- Pb4Zn4S7Se in Cm, #8: PBEsol reciprocal of the direction-averaged inverse hole effective mass 0.684 m_e